Task: estimate the r²SCAN+rVV10 result for monoclinic HfZr<sub>3</sub>Se<sub>12</sub> [Cm, monoclinic].
Answer: E<sub>form</sub> -1.23 eV atom⁻¹